First-principles data

According to r²SCAN, Sc6AsN5 (#157) (+1% biaxial strain parallel to (0001), zero out-of-plane strain) has an energy relative to the unstrained cell of 2.935 meV/atom and a mean in-plane stress, positive in tension of 2.913 GPa.
At the GGA-PBEsol level, Sn2Rh3Ba (#191) (ε_biax = -1% in the (11-20) plane) (remark: doubtful) shows an energy relative to the unstrained cell of 3.144 meV/atom.